Task: estimate the r2SCAN meta-GGA result for Hf1 N5 Ni1 Y3 [R3m, rhombohedral].
Answer: formation energy per atom -1.35 eV per atom

Task: estimate the r2SCAN meta-GGA result for N5 Nb1 W1 Zr1 [P2₁/c, monoclinic].
Answer: magnetic moment 0.00 μB per atom

Task: estimate the r2SCAN+U result for Cr1 O5 Si2 [C2/m, monoclinic].
Answer: bulk modulus K 79 GPa

Task: estimate the HSE06 hybrid DFT result for Bi1 In1 O3 [Pna2₁, orthorhombic].
Answer: calculated Eg^dir 4.30 eV

Q: What does r2SCAN meta-GGA give for Al2 Mg1 Se4 [C2/m, monoclinic]?
A: The calculated band gap Eg is 1.46 eV.

Task: estimate the r2SCAN meta-GGA result for O5 Rh1 Sr2(0 1 0) [Pna2₁, orthorhombic].
Answer: surface energy 0.62 J m⁻²

Q: What does r2SCAN meta-GGA give for As1 Ca4 Ga5 [Amm2, orthorhombic]?
A: The ρ is 4.06 g/cm^3, the ΔE vs. competing phases is 112 meV/atom, the atomisation energy per atom is 3.22 eV per atom and the N(EF) is 0.35 per eV per atom.

Q: What does r2SCAN meta-GGA give for SrNbO2 [P4/mmm]?
A: The magnetic moment is 0.00 μB per atom.